With DFT-PBEsol, we obtain for SrZrO3 perovskite, Sr site shared with 1 Bi and 1 K per 8 formula units (space group P1, fully optimized lattice, most stable atomic arrangement found) (remark: not checked against measurements; functionals give different space groups) a lowest optical phonon frequency ω(Γ) for the 40-atom cell with no LO-TO correction of 37 cm-1 and a highest Γ-point optical phonon frequency (40-atom cell, without LO-TO splitting) of 778 cm-1.
Calculations on perovskite-type SrHfO3 co-doped on the Sr sublattice with 1 La and 1 Na per 8 formula units (cell relaxed to zero stress, most favorable configuration found, in space group Pm) with DFT-PBEsol (remark: not checked against measurements) yield a lowest optical phonon frequency ω(Γ) for the 40-atom cell with no LO-TO correction of 65 cm-1 and a highest Γ-point optical phonon frequency (40-atom cell, without LO-TO splitting) of 808 cm-1.
With DFT-PBEsol, we obtain for RP-phase Ba4Ti3O10 (stress-free, space group Fmm2) (remark: not checked against measurements) a lowest optical phonon frequency ω(Γ) for the 34-atom cell with no LO-TO correction of 63 cm-1 and a highest Γ-point optical phonon frequency (34-atom cell, without LO-TO splitting) of 755 cm-1.
With DFT-PBEsol, we obtain for the 8-formula-unit SrTiO3 perovskite supercell with 1 Bi substituted for Sr and 1 Sc for Ti (one quasi-random cell, stress-free, space group R3) (remark: not checked against measurements) a lowest optical phonon frequency ω(Γ) for the 40-atom cell with no LO-TO correction of 51 cm-1 and a highest Γ-point optical phonon frequency (40-atom cell, without LO-TO splitting) of 802 cm-1.
With DFT-PBEsol, we obtain for the perovskite phase of KTaO3 ((110)-oriented thin film at -2% epitaxial biaxial strain, Amm2 phase) (remark: not checked against measurements) a lowest optical phonon frequency ω(Γ) for the 20-atom cell with no LO-TO correction of 33 cm-1 and a highest Γ-point optical phonon frequency (20-atom cell, without LO-TO splitting) of 966 cm-1.